When Sc2Ge2O7 (space group P41212) is calculated with r2SCAN, the static εr is 13.2.
We ran r²SCAN+rVV10, averaged at 300 K on YBiO2Br2 (space group Pmma) and found that its average hole effective mass is 1.08 m0.